Relaxed structures from a DFT study of the etch step (*O)3SiF + HF(g) + HF(g) → (*O)2SiF2 + *OH + HF(g) (HF breaking the Si-O back bond, with a second HF as the proton's relay) on amorphous SiO2 with 4.1 OH per nm²

They can include metastable forms and reference structures, such as a clean host or a free molecule. Learned potentials proposed many of the starting structures, and made any amorphous part.

A slab (F3H13O59Si29), relaxed in r2SCAN+rVV10 with the first 34 atoms held:
104
Lattice="12.0481 0 0 -0.1842 12.0409 0 0 0 25" pbc="T T F"
H 6.495 8.504 6
H 1.397 2.37 6.221
H 5.891 4.253 6.189
H 11.44 11.547 6.235
O 0.269 11.591 6.618
O 0.771 2.226 6.933
O 8.161 3.645 7.092
H 10.633 4.226 7.212
Si 6.606 3.958 7.436
Si 6.571 8.685 7.449
Si 0.771 0.764 7.654
O 7.192 10.182 7.744
H 2.94 4.14 7.884
Si 9.444 3.98 8.027
O 5.941 2.668 8.148
O 7.549 7.546 8.092
O 5.076 8.57 8.086
O 2.237 0.405 8.21
O 6.488 5.182 8.481
O 9.145 0.083 8.704
O 11.695 0.874 8.784
O 9.067 5.368 8.81
O 3.884 10.753 8.875
O 9.703 2.679 8.951
Si 7.654 6.183 8.968
Si 7.948 10.878 9.001
Si 3.326 0.06 9.347
Si 10.2 1.178 9.301
Si 4.285 9.267 9.312
O 8.806 9.659 9.647
O 2.968 8.441 9.835
O 6.863 11.426 10.101
O 5.329 9.28 10.562
O 2.308 11.819 10.685
Si 3.017 4.298 9.33
O 3.015 5.895 9.455
O 4.47 1.164 9.659
Si 5.362 2.514 9.665
O 4.387 3.749 9.987
O 1.81 3.6 10.157
O 7.322 6.423 10.536
Si 2.848 7.019 10.571
O 6.53 2.61 10.801
O 10.341 1.094 10.903
Si 9.201 9.475 11.215
O 1.403 6.784 11.273
O 11.73 3.276 11.536
O 10.679 10.012 11.506
O 4.133 7.026 11.575
Si 1.298 3.318 11.672
O 9.002 7.963 11.72
Si 7.106 11.485 11.702
O 9.037 3.18 11.76
Si 10.452 2.369 11.908
Si 4.957 8.398 11.91
Si 7.609 2.434 11.998
Si 7.658 7.082 11.965
Si 2.013 0.289 12.143
O 7.952 0.856 12.068
O 8.178 10.359 12.102
O 1.956 1.923 12.214
O 0.331 11.805 12.379
O 6.404 7.989 12.496
O 1.68 4.581 12.648
Si 1.166 6.131 12.746
O 5.858 11.295 12.711
O 3.964 9.254 12.846
Si 11.415 10.603 12.82
O 7.946 6.037 13.159
O 11.697 6.157 13.34
O 2.773 11.625 13.264
O 10.715 1.85 13.403
O 0.216 9.348 13.376
O 7.124 2.777 13.507
O 1.941 7.197 13.707
O 10.337 11.259 13.87
Si 3.369 10.276 13.955
Si 1.16 8.477 14.374
Si 5.959 11.251 14.358
Si 10.323 0.727 14.493
H 8.037 10.411 14.473
Si 8.275 6.375 14.726
Si 7.375 1.862 14.847
Si 11.217 6.611 14.843
O 9.706 7.145 14.783
O 7.158 10.249 14.838
O 6.251 0.712 14.906
O 8.79 1.067 14.899
O 2.281 9.511 14.884
O 4.586 10.659 14.932
H 7.13 8.353 15.11
O 7.138 7.403 15.331
O 0.131 7.791 15.423
H 5.811 6.851 15.623
O 8.406 5.108 15.657
O 11.301 0.771 15.772
H 7.903 4.279 15.792
F 11.356 5.36 15.785
F 4.933 6.424 15.77
O 7.242 2.827 16.136
H 4.93 4.972 16.179
H 11.31 1.55 16.331
H 6.345 3.173 16.339
F 4.929 4.043 16.425

A slab (FH11O59Si29), relaxed in r2SCAN+rVV10 with the first 34 atoms held:
100
Lattice="12.0481 0 0 -0.1842 12.0409 0 0 0 25" pbc="T T F"
H 6.495 8.504 6
H 1.397 2.37 6.221
H 5.891 4.253 6.189
H 11.44 11.547 6.235
O 0.269 11.591 6.618
O 0.771 2.226 6.933
O 8.161 3.645 7.092
H 10.633 4.226 7.212
Si 6.606 3.958 7.436
Si 6.571 8.685 7.449
Si 0.771 0.764 7.654
O 7.192 10.182 7.744
H 2.94 4.14 7.884
Si 9.444 3.98 8.027
O 5.941 2.668 8.148
O 7.549 7.546 8.092
O 5.076 8.57 8.086
O 2.237 0.405 8.21
O 6.488 5.182 8.481
O 9.145 0.083 8.704
O 11.695 0.874 8.784
O 9.067 5.368 8.81
O 3.884 10.753 8.875
O 9.703 2.679 8.951
Si 7.654 6.183 8.968
Si 7.948 10.878 9.001
Si 3.326 0.06 9.347
Si 10.2 1.178 9.301
Si 4.285 9.267 9.312
O 8.806 9.659 9.647
O 2.968 8.441 9.835
O 6.863 11.426 10.101
O 5.329 9.28 10.562
O 2.308 11.819 10.685
Si 3.014 4.296 9.329
O 3.01 5.891 9.456
O 4.471 1.164 9.66
Si 5.363 2.515 9.668
O 4.385 3.749 9.987
O 1.808 3.589 10.153
O 7.318 6.434 10.529
Si 2.851 7.019 10.57
O 6.523 2.616 10.816
O 10.334 1.091 10.903
Si 9.2 9.472 11.214
O 1.409 6.784 11.276
O 11.729 3.267 11.54
O 10.68 10.01 11.496
O 4.139 7.023 11.57
Si 1.298 3.308 11.668
O 9.004 7.962 11.72
Si 7.102 11.481 11.703
O 9.034 3.175 11.774
Si 10.448 2.363 11.912
Si 4.964 8.395 11.91
Si 7.604 2.435 12.013
Si 7.661 7.077 11.967
Si 2.01 0.282 12.142
O 7.938 0.855 12.076
O 8.181 10.361 12.105
O 1.956 1.916 12.218
O 0.328 11.8 12.371
O 6.409 7.992 12.498
O 1.689 4.57 12.64
Si 1.17 6.117 12.742
O 5.854 11.281 12.711
O 3.96 9.244 12.846
Si 11.422 10.589 12.809
O 7.951 6.011 13.128
O 11.699 6.135 13.327
O 0.23 9.331 13.348
O 2.762 11.614 13.266
O 10.713 1.832 13.402
O 7.127 2.765 13.533
O 1.944 7.173 13.718
O 10.355 11.236 13.875
Si 3.357 10.261 13.953
Si 1.15 8.457 14.364
H 7.986 10.273 14.391
Si 5.953 11.213 14.357
Si 10.324 0.703 14.486
Si 8.253 6.28 14.722
Si 7.372 1.821 14.844
Si 11.212 6.573 14.833
O 9.693 7.055 14.79
O 7.135 10.211 14.841
O 6.247 0.674 14.922
O 8.786 1.029 14.886
O 2.27 9.492 14.883
O 4.566 10.654 14.936
H 6.995 8.107 15.188
O 7.104 7.174 15.411
O 0.109 7.778 15.404
O 8.494 4.901 15.49
O 11.293 0.772 15.775
F 11.419 5.33 15.778
H 7.804 4.332 15.86
O 7.166 2.76 16.158
H 11.314 1.585 16.283
H 6.586 2.424 16.843

A slab (F3H13O59Si29), relaxed in r2SCAN+rVV10 with the first 34 atoms held:
104
Lattice="12.0481 0 0 -0.1842 12.0409 0 0 0 25" pbc="T T F"
H 6.495 8.504 6
H 1.397 2.37 6.221
H 5.891 4.253 6.189
H 11.44 11.547 6.235
O 0.269 11.591 6.618
O 0.771 2.226 6.933
O 8.161 3.645 7.092
H 10.633 4.226 7.212
Si 6.606 3.958 7.436
Si 6.571 8.685 7.449
Si 0.771 0.764 7.654
O 7.192 10.182 7.744
H 2.94 4.14 7.884
Si 9.444 3.98 8.027
O 5.941 2.668 8.148
O 7.549 7.546 8.092
O 5.076 8.57 8.086
O 2.237 0.405 8.21
O 6.488 5.182 8.481
O 9.145 0.083 8.704
O 11.695 0.874 8.784
O 9.067 5.368 8.81
O 3.884 10.753 8.875
O 9.703 2.679 8.951
Si 7.654 6.183 8.968
Si 7.948 10.878 9.001
Si 3.326 0.06 9.347
Si 10.2 1.178 9.301
Si 4.285 9.267 9.312
O 8.806 9.659 9.647
O 2.968 8.441 9.835
O 6.863 11.426 10.101
O 5.329 9.28 10.562
O 2.308 11.819 10.685
Si 3.021 4.285 9.325
O 3.027 5.882 9.456
O 4.472 1.161 9.659
Si 5.366 2.51 9.662
O 4.386 3.741 9.992
O 1.808 3.569 10.128
O 7.337 6.41 10.546
Si 2.864 7.016 10.558
O 6.549 2.624 10.771
O 10.357 1.098 10.902
O 1.409 6.79 11.246
Si 9.181 9.489 11.217
O 10.657 10.039 11.494
Si 1.317 3.289 11.65
O 11.75 3.269 11.553
O 4.132 7.032 11.581
O 9.058 3.189 11.747
O 9.027 7.964 11.694
Si 7.094 11.497 11.719
Si 10.462 2.365 11.916
Si 4.975 8.396 11.918
O 7.966 0.87 12.029
Si 7.624 2.445 11.97
Si 7.693 7.083 11.967
Si 1.991 0.275 12.132
O 8.134 10.338 12.099
O 1.972 1.907 12.211
O 0.303 11.814 12.345
O 6.415 7.958 12.504
O 1.751 4.561 12.596
Si 1.183 6.082 12.684
Si 11.378 10.631 12.809
O 5.851 11.369 12.758
O 4.002 9.239 12.892
O 8.053 6.078 13.184
O 11.702 6.038 13.256
O 2.707 11.574 13.255
O 10.706 1.855 13.416
O 0.168 9.356 13.373
O 7.109 2.822 13.454
O 1.88 7.15 13.709
O 10.338 11.278 13.874
Si 3.341 10.261 13.966
Si 1.095 8.446 14.324
Si 5.893 11.404 14.415
Si 10.26 0.739 14.498
Si 8.371 6.557 14.709
O 8.696 1.015 14.807
Si 7.369 1.965 14.832
Si 11.411 6.228 14.846
H 7.738 8.819 14.76
O 8.43 8.147 14.909
O 2.243 9.442 14.868
O 7.083 10.443 14.948
O 4.503 10.772 14.941
O 6.172 0.873 14.959
O 9.863 6.075 15.154
O -0.009 7.702 15.331
H 7.814 10.8 15.478
O 7.286 5.777 15.65
F 0.151 5.142 15.661
O 11.191 0.971 15.795
H 7.3 3.929 15.884
O 7.398 2.98 16.069
H 11.189 8.501 16.365
H 7.145 6.142 16.527
H 10.911 0.516 16.593
F 9.2 10.886 16.63
H 9.73 10.094 16.719
F 10.71 8.971 17.058

A slab (FH11O59Si29), relaxed in r2SCAN+rVV10 with the first 34 atoms held:
100
Lattice="12.0481 0 0 -0.1842 12.0409 0 0 0 25" pbc="T T F"
H 6.495 8.504 6
H 1.397 2.37 6.221
H 5.891 4.253 6.189
H 11.44 11.547 6.235
O 0.269 11.591 6.618
O 0.771 2.226 6.933
O 8.161 3.645 7.092
H 10.633 4.226 7.212
Si 6.606 3.958 7.436
Si 6.571 8.685 7.449
Si 0.771 0.764 7.654
O 7.192 10.182 7.744
H 2.94 4.14 7.884
Si 9.444 3.98 8.027
O 5.941 2.668 8.148
O 7.549 7.546 8.092
O 5.076 8.57 8.086
O 2.237 0.405 8.21
O 6.488 5.182 8.481
O 9.145 0.083 8.704
O 11.695 0.874 8.784
O 9.067 5.368 8.81
O 3.884 10.753 8.875
O 9.703 2.679 8.951
Si 7.654 6.183 8.968
Si 7.948 10.878 9.001
Si 3.326 0.06 9.347
Si 10.2 1.178 9.301
Si 4.285 9.267 9.312
O 8.806 9.659 9.647
O 2.968 8.441 9.835
O 6.863 11.426 10.101
O 5.329 9.28 10.562
O 2.308 11.819 10.685
Si 3.024 4.287 9.325
O 3.03 5.884 9.45
O 4.472 1.162 9.66
Si 5.367 2.511 9.664
O 4.391 3.745 9.991
O 1.816 3.564 10.129
O 7.339 6.413 10.544
Si 2.857 7.015 10.557
O 6.545 2.622 10.782
O 10.362 1.102 10.902
O 1.404 6.775 11.24
Si 9.172 9.493 11.224
O 10.644 10.045 11.511
O 11.76 3.273 11.553
O 4.129 7.03 11.576
O 9.062 3.199 11.729
Si 1.329 3.293 11.654
O 9.015 7.972 11.709
Si 7.087 11.511 11.71
Si 10.467 2.378 11.903
Si 4.972 8.391 11.915
O 7.979 0.873 12.026
Si 7.634 2.449 11.969
Si 7.688 7.078 11.971
Si 1.992 0.271 12.136
O 8.121 10.347 12.108
O 1.973 1.903 12.215
O 0.302 11.813 12.359
O 6.409 7.951 12.505
O 1.767 4.562 12.596
Si 1.191 6.085 12.694
O 5.827 11.412 12.727
Si 11.391 10.615 12.822
O 4.011 9.242 12.892
O 8.045 6.058 13.174
O 11.721 6.022 13.279
O 2.711 11.57 13.258
O 10.691 1.868 13.409
O 0.184 9.35 13.375
O 7.156 2.816 13.469
O 1.909 7.166 13.686
O 10.342 11.272 13.891
Si 3.335 10.249 13.969
Si 1.093 8.427 14.35
Si 5.871 11.413 14.383
Si 10.278 0.745 14.484
Si 8.355 6.499 14.713
H 7.968 10.744 14.747
O 8.705 0.95 14.817
Si 7.392 1.938 14.837
H 7.56 8.69 14.836
O 6.17 0.876 14.938
Si 11.422 6.251 14.874
O 2.247 9.438 14.876
O 7.067 10.441 14.909
O 4.51 10.763 14.94
O 8.303 8.081 14.972
O 9.861 6.083 15.137
O 0.026 7.683 15.342
O 7.3 5.651 15.638
F 0.11 5.124 15.691
O 11.214 0.991 15.775
H 7.365 3.882 15.914
O 7.458 2.928 16.09
H 7.104 6.035 16.497
H 10.972 0.617 16.622
